First-principles data

We ran HISS on an interfacial N dangling bond backed by two Al and one Ga, with F added, in Si3N4 on the polar faces of Al0.25Ga0.75N (depth 1.0 Å in the Al0.25Ga0.75N, N-polar (000-1) face against Si3N4, interface 2) (remark: one site in one model; the site was built around H, so may be tight; a lower structure may be missing; the passivant doesn't stay bonded at the defect; the defect moves or rebonds away from this site; its depth differs with its charge; not checked against measurements) and found that its energy required to remove the F atom to a free neutral atom at fixed defect charge -1 is 2.88 eV, its E_bind(F) (isolated-atom reference, exothermic positive, EF at midgap of Al0.25Ga0.75N) is 2.88 eV and its binding energy with respect to free atomic fluorine for a Fermi level at the Al0.25Ga0.75N conduction-band edge (positive means favourable) is 4.97 eV. When O-deficient site (V_O) with added F close to the a-HfO2/a-Al2O3 interface (d_int = 1.9 Å (in a-Al2O3, from interface #1)) is calculated with DFT-HSE06 (remark: one site in one model; not checked against measurements), the energy required to remove the F atom to a free neutral atom at fixed defect charge +1 is 7.14 eV and the binding energy with respect to atomic F (positive = exothermic binding) at EF = EC of amorphous HfO2 is 5.04 eV. We ran DFT-r2SCAN on an O vacancy with added F near the interface of amorphous Al2O3 on β-Ga2O3(-201) (d_int = 0.7 Å (in a-Al2O3, from interface #2)) (remark: one site in one model; a lower structure may be missing; not checked against measurements) and found that its binding energy (positive if bound) relative to a free F atom (Fermi level at the VBM of β-Ga2O3) is 3.61 eV and its binding energy (positive if bound) relative to a free F atom (Fermi level at mid-gap of β-Ga2O3) is 5.12 eV. When an N dangling bond back-bonded to two Si with F added, near the interface of Si3N4 with the polar faces of GaN (a-Si3N4/GaN(000-1) N-face, interface 2, 2.5 Å into the a-Si3N4) is calculated with HISS (remark: one site in one model; the site was built around H, so may be tight; a lower structure may be missing; the passivant doesn't stay bonded at the defect; the defect moves or rebonds away from this site; not checked against measurements), the energy required to remove the F atom to a free neutral atom at fixed defect charge +1 is 6.16 eV, the energy required to remove the F atom to a free neutral atom at fixed defect charge 0 is 5.71 eV, the binding energy relative to an isolated F atom (positive if bound) with the Fermi level at the valence band maximum of GaN is 7.13 eV, the E_bind(F) (isolated-atom reference, exothermic positive, EF at midgap of GaN) is 6.16 eV and the binding energy with respect to free atomic fluorine for a Fermi level at the GaN conduction-band edge (positive means favourable) is 4.01 eV. When O-deficient site (V_O) with added F close to the a-Al2O3/a-SiO2 interface (d_int = 0.5 Å (in a-Al2O3, from interface #2)) is calculated with DFT-r2SCAN (remark: one site in one model; includes a wider rearrangement of the stack; not checked against measurements), the energy required to remove the F atom to a free neutral atom at fixed defect charge +1 is 7.44 eV. When the F-decorated •Ge≡Ge_3 center in the near-interface region of a GeO2/Ge(001) stack (1.5 Å from interface 2 on the Ge side) is calculated with HISS (remark: one site in one model; the site was built around H, so may be tight; a lower structure may be missing; not checked against measurements), the energy required to remove the F atom to a free neutral atom at fixed defect charge 0 is 4.66 eV, the fluorine binding energy referenced to the free atom for a Fermi level at the germanium valence band edge (positive when bound) is 4.66 eV, the energy required to remove F as a free atom with EF at the center of the Ge bandgap is 4.47 eV and the BE relative to gas-phase atomic F (EC − EF = 0 in Ge, positive = favorable binding) is 4.01 eV. When a Ge dangling bond (backed by two Si and one Ge) with added F near the interface of SiO2 on relaxed Si0.75Ge0.25(001) (0.9 Å into the Si0.75Ge0.25 from interface 1) is calculated with DFT-r2SCAN (remark: one site in one model; the site was built around H, so may be tight; a lower structure may be missing; not checked against measurements), the energy required to remove the F atom to a free neutral atom at fixed defect charge 0 is 5.03 eV, the binding energy relative to an isolated F atom (positive if bound) with the Fermi level at the valence band maximum of Si0.75Ge0.25 is 5.03 eV, the E_bind(F) (isolated-atom reference, exothermic positive, EF at midgap of Si0.75Ge0.25) is 4.95 eV and the binding energy with respect to free atomic fluorine for a Fermi level at the Si0.75Ge0.25 conduction-band edge (positive means favourable) is 4.62 eV. We ran HISS on tungsten on the gallium site with added fluorine near the interface of a-HfO2 on a-InGaZnO4 (d_int = 1.4 Å (in a-InGaZnO4, from interface #1)) (remark: one site in one model; includes a wider rearrangement of the stack; not checked against measurements) and found that its energy required to remove the F atom to a free neutral atom at fixed defect charge +2 is 4.01 eV, its energy required to remove the F atom to a free neutral atom at fixed defect charge +1 is 5.79 eV, its binding energy of F relative to a free F atom (positive if bound), Fermi level at the VBM of amorphous InGaZnO4 is 0.07 eV, its detachment energy of fluorine as a free atom when the Fermi level lies at midgap of amorphous InGaZnO4 is 1.84 eV and its binding energy with respect to atomic F (positive = exothermic binding) at EF = EC of amorphous InGaZnO4 is 3.67 eV. We ran HISS on the oxygen vacancy with an added fluorine atom near the interface of monoclinic HfO2(001) deposited on amorphous SiO2 (d = 1.5 Å from interface 1 into m-HfO2) (remark: one site in one model; a lower state of another sort isn't counted; not checked against measurements) and found that its binding energy (positive if bound) relative to a free F atom (Fermi level at the VBM of monoclinic HfO2) is 3.55 eV and its binding energy (positive if bound) relative to a free F atom (Fermi level at mid-gap of monoclinic HfO2) is 6.81 eV. We ran DFT-r2SCAN on a V_N–F complex near the Al2O3/GaN(0001) interface (depth 6.2 Å in the GaN, N-polar (000-1) face against Al2O3, interface 2) (remark: one site in one model; not checked against measurements) and found that its energy required to remove the F atom to a free neutral atom at fixed defect charge +2 is 6.46 eV, its energy required to remove the F atom to a free neutral atom at fixed defect charge +1 is 4.05 eV, its energy required to remove the F atom to a free neutral atom at fixed defect charge 0 is 4.55 eV, its binding energy relative to an isolated F atom (positive if bound) with the Fermi level at the valence band maximum of GaN is 6.29 eV, its E_bind(F) (isolated-atom reference, exothermic positive, EF at midgap of GaN) is 5.11 eV and its binding energy with respect to free atomic fluorine for a Fermi level at the GaN conduction-band edge (positive means favourable) is 4.55 eV. When the oxygen-vacancy–fluorine complex near the interface of o-Hf0.5Zr0.5O2(100) grown on a-SiO2 (located 1.8 Å inside the orthorhombic Hf0.5Zr0.5O2 layer from interface 2) is calculated with DFT-HSE06 (remark: one site in one model; not checked against measurements), the energy required to remove the F atom to a free neutral atom at fixed defect charge +1 is 6.75 eV, the binding energy (positive if bound) relative to a free F atom (Fermi level at the VBM of orthorhombic Hf0.5Zr0.5O2) is 2.96 eV, the binding energy (positive if bound) relative to a free F atom (Fermi level at mid-gap of orthorhombic Hf0.5Zr0.5O2) is 5.74 eV and the binding energy (positive if bound) relative to a free F atom (Fermi level at the CBM of orthorhombic Hf0.5Zr0.5O2) is 4.01 eV. We ran DFT-r2SCAN on a near-interface V_O–F complex for Al-doped HfO2/SiO2 on Si(001) (0.5 Å into the amorphous SiO2 from interface 2, the first interface of SiO2 with HfO2) (remark: one site in one model; includes a wider rearrangement of the stack; not checked against measurements) and found that its energy required to remove the F atom to a free neutral atom at fixed defect charge +1 is 7.79 eV and its fluorine binding energy referenced to the free atom for a Fermi level at the silicon valence band edge (positive when bound) is 5.60 eV.